| formula | case | functional | remark | result |
|---|---|---|---|---|
| α-cristobalite SiO$_2$(101) with a surface F concentration of 4.9 × 10¹⁴ atoms/cm² | etch step (*O)2SiF2 + CH3F(g) → (*O)SiF3 + *OCH3 (CH3F breaking the Si-O back bond; once the site has reacted with 1 HF), supercell cross-section 1.63 nm² | r²SCAN+rVV10 | this method missed its lab check on barriers | reaction barrier measured from the adsorbed initial state 2.58 eV; transition state energy E$_{TS}$ referenced to the free reactants 2.28 eV; back-reaction barrier 2.67 eV; overall activation barrier ΔE‡ (largest uphill difference between any state and a subsequent one) 2.58 eV |
| dimerized Si(100)-(2×1) with one terminal Si-F bond per dimer atom | etch step F2(g) → F (on a further Si and a further Si) + F (on the site's neighbour Si), with the surface's Si-Si parted (the first reaction of F2 near the Si-Si dimer bond of (*Si)2(*SiF)SiF; biaxially strained by -2%), supercell cross-section 1.14 nm² | r²SCAN+rVV10 | this method missed its lab check on barriers; another bond may react more easily; no saddle was found | activation energy E$_a$ referenced to the path's starting point 0.00 eV |